{"compound": "amorphous SiO2 with 4.1 OH/nm²", "system": "reaction O-H* + Hf(NMe2)4 → O-Hf(NMe2)3* + HNMe2 (Hf(NMe2)4 = tetrakis(dimethylamido)hafnium) at a full inhibitor layer of bis(dimethylamino)dimethylsilane (bound by SiMe2(NMe2)2 + H* → SiC4H12N* + C2H7N; 2.1 per nm²), less one molecule per cell,, A = 1.45 nm², P = 10 Pa", "method": "transition-state theory on ωB97M-V//r2SCAN+rVV10", "remark": "not checked against measurements; from a constrained structure, not a true saddle; one patch of a glass that a learned potential made; the reference layer relaxed to a lower form; the slab has a lower form; with estimated vibrations", "log10 of the net rate per site in s⁻¹, ignoring competing reactions (150 °C)": 2.4, "log10 of the net rate per site in s⁻¹, ignoring competing reactions (250 °C)": 0.9, "log10 of the net rate per site in s⁻¹, ignoring competing reactions (350 °C)": -0.1}